We ran DFT-r2SCAN on Ir-193 Moessbauer spectrometry of hexagonal Y2Ir3Si (No. 194) and found that its quadrupole splitting (QS) at the Ir site is -4.07 mm/s, its principal EFG component Vzz at the Ir site is -23.5 ×10²¹ V/m² and its asymmetry parameter of the electric field gradient at Ir is 0.88. When the 197Au Mössbauer spectrum of Zr4CoAu (P4/mcc) is calculated with DFT-r2SCAN, the quadrupole splitting (QS) at the Au site is -0.20 mm/s, the principal EFG component Vzz at the Au site is -1.89 ×10²¹ V/m² and the asymmetry parameter of the electric field gradient at Au is 0.00. We ran DFT-r2SCAN on Au-197 Moessbauer spectrometry of tetragonal Co2Pd9Au (No. 123) and found that its quadrupole splitting (QS) at the Au site is 0.23 mm/s, its principal EFG component Vzz at the Au site is 2.21 ×10²¹ V/m² and its asymmetry parameter of the electric field gradient at Au is 0.00. When Au-197 Moessbauer spectrometry of monoclinic Cs3KAu2As2 (No. 6) is calculated with r2SCAN+rVV10, the quadrupole splitting (QS) at the Au site is -5.69 mm/s, the principal EFG component Vzz at the Au site is -53.6 ×10²¹ V/m² and the asymmetry parameter of the electric field gradient at Au is 0.01. We ran DFT-r2SCAN on Au-197 Moessbauer spectrometry of orthorhombic Nb5Rh6Au (No. 71) and found that its quadrupole splitting (QS) at the Au site is 0.49 mm/s, its principal EFG component Vzz at the Au site is 4.51 ×10²¹ V/m² and its asymmetry parameter of the electric field gradient at Au is 0.32. We ran DFT-r2SCAN on Au-197 Moessbauer spectrometry of trigonal La2Au6In (No. 164) and found that its quadrupole splitting (QS) at the Au site is -0.84 mm/s, its principal EFG component Vzz at the Au site is -7.88 ×10²¹ V/m² and its asymmetry parameter of the electric field gradient at Au is 0.10. We ran DFT-r2SCAN on the 193Ir Mössbauer spectrum of V4Mo3Ir (P4/mmm) and found that its quadrupole splitting (QS) at the Ir site is 0.27 mm/s, its principal EFG component Vzz at the Ir site is 1.76 ×10²¹ V/m² and its asymmetry parameter of the electric field gradient at Ir is 0.00. We ran DFT-r2SCAN on the 193Ir Mössbauer spectrum of ScRh2IrB (P4/mmm) and found that its quadrupole splitting (QS) at the Ir site is -3.19 mm/s, its principal EFG component Vzz at the Ir site is -20.7 ×10²¹ V/m² and its asymmetry parameter of the electric field gradient at Ir is 0.00. We ran DFT-r2SCAN on Au-197 Moessbauer spectrometry of orthorhombic Ba2AuZn5 (No. 63) and found that its quadrupole splitting (QS) at the Au site is 3.48 mm/s, its principal EFG component Vzz at the Au site is 31.3 ×10²¹ V/m² and its asymmetry parameter of the electric field gradient at Au is 0.56. When Au-197 Moessbauer spectrometry of clathrate-I Ba4Au3Si20 is calculated with DFT-r2SCAN, the quadrupole splitting (QS) at the Au site is -0.18 mm/s, the principal EFG component Vzz at the Au site is -1.71 ×10²¹ V/m² and the asymmetry parameter of the electric field gradient at Au is 0.00. We ran DFT-r2SCAN on Ir-193 Moessbauer spectrometry of monoclinic CuIrAsO6 (No. 15) and found that its quadrupole splitting (QS) at the Ir site is 1.18 mm/s, its principal EFG component Vzz at the Ir site is 7.20 ×10²¹ V/m² and its asymmetry parameter of the electric field gradient at Ir is 0.61. When Au-197 Moessbauer spectrometry of tetragonal LaAuSe (No. 129) is calculated with r2SCAN+rVV10, the quadrupole splitting (QS) at the Au site is 3.77 mm/s, the principal EFG component Vzz at the Au site is 35.5 ×10²¹ V/m² and the asymmetry parameter of the electric field gradient at Au is 0.00.